HSE predicts that HgZn(SeCN)4 (I-4) has a calculated energy gap of 3.30 eV. r²SCAN predicts that C₃H₄N₆O₂ (#14) has a r2SCAN band gap without spin-orbit coupling of 3.60 eV. r²SCAN predicts that CoRhPt (C2/m) has a volume of 13.6 Å3/atom. r²SCAN+rVV10 predicts that Tl3SmSc2Te6 (C2/m) has a valence-band separation Ev1 − Ev2 of 0.91 eV. r²SCAN predicts that Lu₅Y₃O₁₂ (#24) has a pressure coefficient of the band gap dE_g/dP of 19.1 meV/GPa, a calculated dE_g/d ln V of -3.02 eV, a calculated direct-gap volume deformation potential aV of -3.03 eV and a hydrostatic bulk modulus of 159 GPa. r²SCAN gives AgSbSO₂F₆ (#14) an electron band mass of 31.00 m₀. r²SCAN gives SrHfO3 (P4mm) an n-type DOS effective mass of 1.0 m₀, an effective DOS Nc (T = 300 K) of 2.6e+19 per cm³, an energy offset of the second conduction band from the first of 0.02 eV, a hole effective mass of 2.0 m₀, a valence band DOS mass of 5.7 m₀ and a Nv at room temperature of 3.4e+20 per cm³. r²SCAN gives MgIr2In4 (R-3m) an iridium 5d density of states at the Fermi energy per eV per iridium atom of 0.49, an indium 5s density of states at the Fermi energy per eV per indium atom of 0.063 and an indium 5p density of states at the Fermi energy per eV per indium atom of 0.37. r²SCAN predicts that ScPt₃Al₂ (#194) has a 3d-projected electron count per Sc site in the occupied bands of 1.7, a centroid of the occupied Sc 3d PDOS (EF = 0) of -2.80 eV, a 5d-projected electron count per Pt site in the occupied bands of 9.0, a centroid of the occupied Pt 5d PDOS (EF = 0) of -4.13 eV, a 3p-projected electron count per Al site in the occupied bands of 2.3 and a centroid of the occupied Al 3p PDOS (EF = 0) of -4.29 eV. r²SCAN gives Zr₈NS₂ (#12) an unscreened intraband plasma energy of 2.91 eV, a lowest principal unscreened plasma frequency of 2.50 eV, a lowest plasmon frequency of 18.39 eV, a solar absorptance of an opaque sample of 42 %, a luminous transmittance T_lum for a 10 nm thin film of 21 % and a bandwidth of hyperbolic dispersion of 0.00 eV. r²SCAN+rVV10 predicts that Rb2Tl2HgBr6 (C2/m) has an average QTAIM charge of Rb of 0.84 e, an average QTAIM charge of Tl of 0.67 e, an average QTAIM charge of Hg of 0.78 e and an average QTAIM charge of Br of -0.63 e. r²SCAN+rVV10 shifted to the HSE06 gap predicts that C5H9N3 (P212121) has a refractive index along the a axis at 589 nm of 1.73, a refractive index n along [010] at λ = 589 nm of 1.68 and a refractive index for 589 nm light polarised parallel to the c-axis of 1.80. r²SCAN predicts that Ti₄Ni₁₅Al (#123) has a bulk resistivity times mean free path along the axis where the product is largest of 74.9 ×10⁻¹⁶ Ω m² and a spin polarization of the current of 11 %. r²SCAN predicts that Hf6TiSb2 (P-62m) has an unscreened intraband plasma energy of 1.31 eV, a lowest principal unscreened plasma frequency of 1.16 eV, a lowest plasmon frequency of 17.91 eV, a solar absorptance of an opaque sample of 44 %, a luminous transmittance T_lum for a 10 nm thin film of 20 % and a bandwidth of hyperbolic dispersion of 0.00 eV. r²SCAN predicts that Tc₅Si₃ (#140) has a 4d-projected electron count per Tc site in the occupied bands of 6.2, a centroid of the occupied Tc 4d PDOS (EF = 0) of -3.09 eV, a 3p-projected electron count per Si site in the occupied bands of 2.7 and a centroid of the occupied Si 3p PDOS (EF = 0) of -4.87 eV. r²SCAN predicts that CrAu₇ (#225) has a second-order elastic constant C11 of 167 GPa, a second-order elastic constant C12 of 136 GPa and a second-order elastic constant C44 of 36.6 GPa. r²SCAN gives Y₄ScAu₅ (#123) a formation energy of -0.90 eV/atom. r²SCAN gives Sc4Ir2In5 (P2/m) a bulk resistivity times mean free path along the axis where the product is largest of 26.6 ×10⁻¹⁶ Ω m². r²SCAN+U gives K₂NaCeCl₆ (#14) a spacing between the uppermost valence band and the next one of like spin of 0.00 eV and an energy separation between the spin-up and spin-down valence-band maxima of 2.29 eV. r²SCAN gives Sc₄AuC₂Bi (#187) a R(450 nm) of 50 %, a R(550 nm) of 48 %, a R(633 nm) of 43 % and a R(650 nm) of 41 %. r²SCAN+U gives MnTaWO₆ (#102) a bulk elastic modulus of 196 GPa. r²SCAN+rVV10 predicts that ordered Mg₀.₅Hg₀.₅Te (#156) (remark: elastically unstable) has a second-order elastic constant C11 of 22.4 GPa, a second-order elastic constant C12 of 56.9 GPa, a second-order elastic constant C13 of 24.4 GPa, a second-order elastic constant C33 of 81.0 GPa, a second-order elastic constant C44 of -14.8 GPa and a second-order elastic constant C14 of -29.4 GPa. r²SCAN predicts that RbCr₂PaO₈ (#12) has a density ρ of 4.06 g/cm3. r²SCAN predicts that Mn₃Ga₄ (#12) has a G-modulus of 38.7 GPa, a modulus of elasticity in tension of 99.5 GPa, a Poisson's ratio of 0.29, a density ρ of 6.78 g/cm3, a hydrostatic bulk modulus of 76.9 GPa and an AU of 1.9. HSE gives ZrS2Br2 (P-1) a calculated minimum direct band gap of 2.32 eV and a calculated band gap with SOC of 2.26 eV. HSE predicts that Y₄C₂TeS (#187) has a calculated energy gap of 0.00 eV. r²SCAN+rVV10 predicts that BaCaAuSb (#216) has an energy above the ground-state hull of 87 meV/atom, a cohesive energy per atom of 3.76 eV/atom, a density ρ of 6.79 g/cm3 and a formation energy per atom including spin-orbit coupling of -0.984 eV/atom. r²SCAN+rVV10 gives C₁₂H₉ClFNO₃ (#2) a second-order elastic constant C11 of 20.1 GPa, a second-order elastic constant C12 of 10.6 GPa, a second-order elastic constant C13 of 6.4 GPa, a second-order elastic constant C22 of 50.1 GPa, a second-order elastic constant C23 of 7.3 GPa and a second-order elastic constant C33 of 39.8 GPa. r²SCAN predicts that La₂Ni₂Ag (#127) has a CIELAB lightness of 81, a CIELAB a* of 1, a yellowness (b*) of 4 and a C* of 4. r²SCAN predicts that HP-Bi₂O₃ has a second-order elastic constant C11 of 89.6 GPa, a second-order elastic constant C12 of 28.2 GPa, a second-order elastic constant C13 of 8.8 GPa, a second-order elastic constant C33 of 103 GPa, a second-order elastic constant C44 of 28.9 GPa and a second-order elastic constant C15 of 2.3 GPa. r²SCAN gives LaYSbO₂ (#107) a bulk elastic modulus of 73 GPa. r²SCAN+rVV10 predicts that Tl₄Pm₃HoS₈ (#166) has a volume of 26.8 Å3/atom.